Computed values

Ru diffusion along the coincidence interface of Cu(111) with bcc Ta(110), matched at 14:10 surface cells, rotated by 10.2°, Ta strained by 3.1% and -2.7%; RPBE (remark: the same calculation in r2SCAN missed its lab check; an idealized interface; may depend on the cell's width); ΔE$_{seg}$ (reference: most stable solute site in bulk Cu, negative = segregation favored): -1.15 eV
N dangling bond back-bonded to two Si atoms near the nitrided SiO$_2$/Si$_{0.75}$Ge$_{0.25}$(110) interface, with the Si$_{0.75}$Ge$_{0.25}$ strained to Si, 0.3 Å into the amorphous SiO2 from interface 2, total charge 0, reaction: N-H + H′2 → N-H′ + HH′; r2SCAN+rVV10 (remark: one path at one site in one model; the same calculation in HSE06 missed its lab check); barrier for the forward reaction: 3.22 eV; back-reaction barrier, E$_b$,rev: 3.22 eV; ΔE = E$_{final}$ − E$_{initial}$: 0.00 eV
amorphous Ga-Zn oxide (Ga:Zn = 1:5), O atom (bonded to 1 Ga and 3 Zn; 2.98 Å from the defect) at interstitial H (charge +1; as a hydroxyl; nearest metals Zn at 2.3 Å, Zn at 2.3 Å, Zn at 2.5 Å, Zn at 2.6 Å and Zn at 2.6 Å); LAK on r2SCAN geometries (remark: such values missed their lab check; a learned potential made the glass); nuclear quadrupole coupling constant C_Q of ¹⁷O: 2.65 MHz
SiH$_2$I$_2$* dissociation to SiH$_2$I* + I* over Si-precovered, Si-terminated Mo$_3$Si(110) (8.9 adatoms/nm²), 1.35 nm² cell; harmonic transition-state theory on r2SCAN+rVV10//rev-vdW-DF2 (remark: the same calculation in rev-vdW-DF2 missed its lab check on clean surfaces' barriers; DFT didn't follow the whole path); 200 °C forward rate constant, log10(k/s⁻¹): 8.6; 300 °C forward rate constant, log10(k/s⁻¹): 9.1; 400 °C forward rate constant, log10(k/s⁻¹): 9.5; lg(k$_{rev}$/s⁻¹) at 300 °C, site-normalised, unit coverages: -1.0; log10 of the reactive sticking coefficient at 300 °C: -2.3
the aqueous cleavage of the Ge-Ge bond of GeH(GeH3)2-GeH3 (a cluster model of germanium) by F⁻ with NH4⁺, 3 further explicit waters, etchant at 1 mol/L, its parts already together, direct path with no adduct; ωB97M-V/SMD//B3LYP-D4 (remark: this method missed its lab check; ωB97M-V's barriers for Ge and SiGe are far above those from measured etch rates); in vacuo electronic energy contribution to the free energy of activation at 25 °C: 123.3 kJ mol⁻¹; contribution of implicit solvation to the free energy of activation at 25 °C: -5.9 kJ mol⁻¹; vibrational zero-point term in the activation Gibbs energy at T = 25 °C: -10.7 kJ mol⁻¹; ΔH$_{therm}$ contribution to ΔG‡(25 °C): 1.7 kJ mol⁻¹; activation entropy term −TΔS‡ at 25 °C: 49.9 kJ mol⁻¹
diffusion of the pair of substitutional Mg and a vacancy on Ni sites along the (011) twin boundary in MnP-type NiSi; DFT-PBEsol (remark: not checked against measurements; a path might leave an antisite behind); ΔE$_m$ ([100]): 1.98 eV; ΔE$_m$ ([01$\bar{1}$]): 2.59 eV; lowest-direction migration energy relative to bulk: -0.30 eV; migration barrier in the easiest direction minus the bulk's, plus the segregation energy: -1.23 eV
SiO$_2$(101) (α-cristobalite, 4.9 single silanols/nm²), reaction O-Sn(OMe)3* + H2O → O-Sn(OH)(OMe)2* + MeOH (co-reactant's ligand exchange; following O-H* + Sn(OMe)4 → O-Sn(OMe)3* + MeOH; the grafted Sn is bonded to one O and one OH of the surface), 1.63 nm² cell; transition-state theory on rev-vdW-DF2//r2SCAN+rVV10 (remark: r2SCAN+rVV10 missed its lab check on barriers; the products lie above the transition state); common logarithm of the rate coefficient in s⁻¹ for reaction from the adsorbed state at T = 100 °C: 8.8; common logarithm of the rate coefficient in s⁻¹ for reaction from the adsorbed state at T = 200 °C: 9.7; common logarithm of the rate coefficient in s⁻¹ for reaction from the adsorbed state at T = 300 °C: 10.3; common logarithm of the rate coefficient in s⁻¹ for reaction from the adsorbed state at T = 400 °C: 10.8
TiN(111) with NH adsorbed at 100% of the lattice positions that the next N atoms would occupy, Br atom (no bond to the surface; accepting 3 H bonds from N) of reacted HBr (split into Br (with no bond to the surface) and H (on N)), coverage 1.08 per nm²; r2SCAN+rVV10 (remark: an idealized termination; other products may be lower); minimum H···A hydrogen-bond distance with this atom as acceptor A and N as donor: 2.25 angstrom; height above the topmost non-hydrogen atom of the adsorbate-free surface: 2.8 angstrom
m-zirconium(IV) oxide, yttrium on the zirconium site neighboring tantalum on the zirconium site, charge +1, spin 1/2, about C1 symmetry, nucleus: O with 2 Zr at 2.17 to 2.19 Å and 1 Y at 2.36 Å, with the most spin; r2SCAN on HSE06 geometries (remark: in a test radical the isotropic part was over 25% off the all-electron value); isotropic ¹⁷O hyperfine constant A$_{iso}$: -80.0 MHz; anisotropic ¹⁷O hyperfine coupling constant b (A∥ = a + 2b): -103 MHz
solid Sn(C7H11N2)2 (C7H11N2 has SMILES CN(C)Cc1ccc[n-]1), molecular crystal, space group P21/c, 4 formula units per primitive cell; r2SCAN+rVV10//rev-vdW-DF2 (remark: the same calculation in rev-vdW-DF2 missed its lab check on differences between like compounds); molar sublimation enthalpy Δ_subH_m(298 K): 130.5 kJ mol⁻¹
nitrogen in-diffusion at Ru(10$\bar{1}$1), the most weakly bound atom of an adsorbed layer of 4.5 N atoms/nm² (3 per cell), with the others left on the surface, from its most stable site on the surface to that up to 2.15 Å deep; BEEF-vdW on rescaled rev-vdW-DF2 geometries (remark: not checked against measurements); E$_a$ (overall, without ZPE): 1.73 eV
elementary step C2* → 2C* on aluminum-terminated Ni$_2$Al$_3$(10$\bar{1}$1); optB88-vdW//rev-vdW-DF2 (remark: not checked against measurements); energy change of the surface reaction, each species adsorbed on its own: -1.32 eV
amorphous oxide with a metal composition of In:Ga:Zn = 1:4:1, O atom (neighbours Ga at 1.83 Å (which has 4 O), Ga at 1.90 Å (4 O), Zn at 2.00 Å (4 O); 2.4 Å from the defect) at an O vacancy (charge +2; the missing O was bonded to 2 Ga and 1 Zn; nearest metals Ga at 2.3 Å, Zn at 2.4 Å, Ga at 2.6 Å, Ga at 3.5 Å and Ga at 3.6 Å); DFT (r2SCAN) (remark: such values missed their lab check; a learned potential made the glass); nuclear quadrupole coupling constant C_Q of ¹⁷O: 5.08 MHz; quadrupolar asymmetry: 0.75
freestanding (001)-oriented Hf$_{0.5}$Zr$_{0.5}$O$_2$ thin film 8 cation layers thick, cut from the ferroelectric orthorhombic Pca2_1 phase, polar axis c, Hf and Zr in alternate planes, in-plane lattice relaxed, with areas as cut, bare, faces named by its polarization as cut; one-shot HSE06 on r2SCAN+rVV10 orbitals and geometries (remark: not checked against measurements; the film left that phase as it relaxed, and what it became depends on the search); surface excess energy per unit area relative to the parent crystal, averaged over both sides: 1.100 J/m^2; E − E(bulk monoclinic P21/c): 293.6 meV per cation
N replacing O near the interface of an amorphous SiO$_2$ layer on amorphous InGaZnO$_4$, 0.8 Å into the amorphous InGaZnO4 from interface 1, at a site bonded to 1 Ga + 1 In + 1 Si; HISS (remark: one site in one model; a metastable level in HSE06; the glass itself may hold the carrier; includes a wider rearrangement of the stack; not converged with the cell's size; an unsure charge correction; the same calculation in HSE06 missed its lab check); thermodynamic charge-state transition energy (+5/+4) measured from the valence band top of amorphous InGaZnO$_4$: 3.34 eV; thermodynamic charge-state transition energy (+5/0) measured from the valence band top of amorphous InGaZnO$_4$: 2.66 eV
cubic yttrium sesquioxide, silicon on the yttrium site neighboring germanium on the yttrium site, charge +1, spin 1/2, on the Y site with 6 O at a mean 2.28 Å and the Y site with 6 O at a mean 2.28 Å, about C1 symmetry, nucleus: Si with 4 O at 1.66 to 1.69 Å, part of the defect, 3.97 Å from the atom with the most spin; r2SCAN on HSE06 geometries (remark: this charge is never the stable one; the isotropic part lacks core polarization); Fermi-contact hyperfine coupling a for silicon-29: -0.94 MHz; A$_{dip}$(²⁹Si) (A∥ = A$_{iso}$ + 2A_dip): 0.21 MHz